Compound; Symmetry; Theory; Volume per atom [Å³ per atom]
orthorhombic Ce3As2S; Immm, no. 71; r²SCAN; 27.2